Calculated properties

With a mean-field microkinetic model on r2SCAN+rVV10//rev-vdW-DF2 (worse than guessing on published processes), we obtain for thermal ALD Ir on Ir(111), pulse sequence Ir(CH2CHCH2)3 → HI → H2 (doses: 10 Pa for 2 s then 100 Pa for 10 s then 100 Pa for 10 s, with 5 s purges) (remark: this model missed its lab check; the precursor already loosens a ligand as it lands; the model has no sink for the precursor's carbon, so any that stays limits growth; self-limited growth) a net Ir gain per ALD cycle at a substrate temperature of 200 °C of 1.4 atoms/nm² and a net Ir gain per ALD cycle at a substrate temperature of 300 °C of 1.9 atoms/nm².
With a mean-field microkinetic model on r2SCAN+rVV10//rev-vdW-DF2 (worse than guessing on published processes), we obtain for thermal ALD of IrAl on Al/Ir-terminated IrAl(110) from IrF6, then AlI3, then H2 (doses: 10 Pa for 2 s then 100 Pa for 10 s then 100 Pa for 10 s, with 5 s purges) (remark: this model missed its lab check; saturation is unsure, as dense layers rebuild the surface; no growth of IrAl, with solid AlF3 favoured; that may be false, as this functional puts deposition too far uphill) a net Ir gain per ALD cycle at a substrate temperature of 100 °C of 0.0081 atoms/nm².